{"formula": "Cu3AlNi2", "sg": "P3m1", "xc": "DFT-r2SCAN", "cell volume per atom [A^3/atom]": 11.6}
{"formula": "IrCu2", "sg": "C2/m", "xc": "DFT-r2SCAN", "cell volume per atom [A^3/atom]": 12.5}
{"formula": "Pt2Ni2CuRu3", "sg": "Fmmm", "case": "-1% biaxial strain in the (001) plane", "xc": "MS-B86bl", "calculated band gap [eV]": 0.00}
{"formula": "YScNb2O8", "sg": "I-4", "xc": "revPBE0", "calculated band gap [eV]": 5.88}
{"formula": "Ir3Li", "sg": "P4/mmm", "xc": "DFT-PBEsol", "⟨vF⟩ [10⁵ m/s]": 4.893, "polycrystalline shear modulus in the Voigt-Reuss-Hill approximation [GPa]": 95.14, "VRH Young's modulus [GPa]": 226.2, "elastic stiffness coefficient c11 [GPa]": 512.6, "elastic stiffness coefficient c12 [GPa]": 74.06, "elastic stiffness coefficient c13 [GPa]": 106.8}
{"formula": "Cs2RbKCl3F", "sg": "Pm", "xc": "DFT-r2SCAN", "mean high-frequency relative permittivity": 2.254, "static refractive index n(0) averaged over directions": 1.501}
{"formula": "Mn3Sn", "sg": "Fm-3m", "xc": "vdW-DF-cx", "remark": "not the ground state; doubtful: it includes the strain energy of another functional's geometry", "ΔEf [eV atom⁻¹]": 0.39}
{"formula": "InGa3PSb2As", "sg": "Pmm2", "xc": "DFT-r2SCAN", "highest zone-center phonon frequency of the computed cell [cm⁻¹]": 310.3, "InGa3PAs3–InGa3PSb3 mixing energy (Pmm2 endmembers as reference) [meV per atom]": 34.90}
{"formula": "Hg3PbS3Te", "sg": "Pmn21", "xc": "DFT-r2SCAN", "average electron effective mass [mₑ]": 0.31}
{"formula": "VWCo2Sb2", "sg": "P-4m2", "xc": "MACE-MPA-0 (machine-learned potential)", "polycrystalline shear modulus in the Voigt-Reuss-Hill approximation [GPa]": 49.84, "VRH Young's modulus [GPa]": 134.9, "elastic stiffness coefficient c11 [GPa]": 217.9, "elastic stiffness coefficient c12 [GPa]": 135.6, "elastic stiffness coefficient c13 [GPa]": 109.6, "elastic stiffness coefficient c33 [GPa]": 235.2}
{"formula": "TmSc2O4I", "sg": "P4/mmm", "xc": "HSEsol", "remark": "doubtful: the run may have ended in a false, metastable or unconverged electronic or spin state", "calculated band gap [eV]": 0.00}
{"formula": "Cu4In3AuSn4", "sg": "I-42m", "xc": "DFT-PBEsol", "ΔEf [eV atom⁻¹]": -0.03}
{"formula": "Al5P3NSb", "sg": "R3m", "xc": "PET-OMat-S (machine-learned potential)", "ΔEf [eV atom⁻¹]": -0.41}
{"formula": "Cd4AsPAt2", "sg": "I-4", "xc": "PET-MAD-S 1.6+D3(BJ) (machine-learned potential)", "polycrystalline shear modulus in the Voigt-Reuss-Hill approximation [GPa]": 8.84, "VRH Young's modulus [GPa]": 24.43, "highest zone-center phonon frequency of the computed cell [cm⁻¹]": 348.9, "Cd2PAt–Cd2AsAt mixing energy (I-42d endmembers as reference) [meV per atom]": 0.293, "Poisson's ratio νH in the Hill approximation": 0.382, "vL (polycrystal) [km s⁻¹]": 2.767}
{"formula": "Ga2Al4N3As3", "sg": "Cm", "case": "+0.8% uniaxial strain along [100]", "xc": "DFT-HSE06", "strain-induced change in total energy [meV per atom]": 0.322, "axial stress under uniaxial loading (tensile positive) [GPa]": 0.871}
{"formula": "CsTiO6I", "sg": "P312", "xc": "DFT-r2SCAN", "remark": "without LO-TO splitting", "maximum zone-center phonon frequency (no LO-TO splitting) [cm⁻¹]": 692}
{"formula": "LuAg2", "sg": "I4/mmm", "xc": "DFT-PBEsol", "frequency of the lowest Γ-point optical mode (negative values denote imaginary frequencies) [cm⁻¹]": 119.5, "phonon contribution to the basal-plane electrical resistivity at 300 K [μΩ·cm]": 7.340, "c-axis ρe-ph at 300 K [μΩ·cm]": 7.604, "λ": 0.146, "mean free path of electrons at 300 K [nm]": 22.97}
{"formula": "Hg5SeTe4", "sg": "I-4", "xc": "DFT-PBEsol", "ΔEf [eV atom⁻¹]": -0.16}
{"formula": "Li2MgGeSe3S", "sg": "P1", "xc": "DFT-PBEsol", "cell volume per atom [A^3/atom]": 23.1}
{"formula": "InGa2AlAs4", "sg": "Amm2", "case": "-3% uniaxial strain along [100]", "xc": "DFT-r2SCAN", "calculated band gap [eV]": 0.68}
{"formula": "InGaAl3Sb5", "sg": "Imm2", "xc": "DFT-r2SCAN", "remark": "without LO-TO splitting", "maximum zone-center phonon frequency (no LO-TO splitting) [cm⁻¹]": 333}
{"formula": "Ga3Al2P4Sb", "sg": "R3m", "xc": "DFT-r2SCAN", "ΔEf [eV atom⁻¹]": -0.50}
{"formula": "AsTe3", "sg": "P4/mmm", "xc": "DFT-HSE06", "electronic DOS in a window of about ±0.2 eV centered on the Fermi energy [states/eV per atom]": 0.442, "⟨vF⟩ [10⁵ m/s]": 14.90}
{"formula": "Sr2Pt2Sn", "sg": "Immm", "xc": "DFT-HSE06", "electronic DOS in a window of about ±0.2 eV centered on the Fermi energy [states/eV per atom]": 0.435}
{"formula": "BeZnGe2As4", "sg": "I-4", "xc": "DFT-PBEsol", "remark": "doubtful", "εs": 15.9}
{"formula": "Pb6S3SeTe2", "sg": "C2/m", "xc": "DFT-HSE06", "cell volume per atom [A^3/atom]": 29.5}
{"formula": "AuSn2", "sg": "R-3m", "xc": "SOGGA", "remark": "without LO-TO splitting", "maximum zone-center phonon frequency (no LO-TO splitting) [cm⁻¹]": 115}
{"formula": "SrMgAgSn2", "sg": "I-4m2", "case": "-3% uniaxial strain along [001]", "xc": "DFT-HSE06", "cell volume per atom [A^3/atom]": 26.3}
{"formula": "Zn6TiO8", "sg": "Fm-3m", "case": "-0.75% uniaxial strain along [111]", "xc": "DFT-r2SCAN", "remark": "without LO-TO splitting", "maximum zone-center phonon frequency (no LO-TO splitting) [cm⁻¹]": 632}
{"formula": "Zn2Ga2O5", "sg": "R3m", "xc": "DFT-HSE06", "calculated band gap [eV]": 3.00}
{"formula": "KNaPH", "sg": "P3m1", "xc": "r2SCAN+D3(BJ)-ATM", "calculated band gap [eV]": 1.64}
{"formula": "ZrMoS4", "sg": "Cm", "xc": "r2SCAN+D3(BJ)+SOC", "electronic DOS in a window of about ±0.2 eV centered on the Fermi energy [states/eV per atom]": 0.539}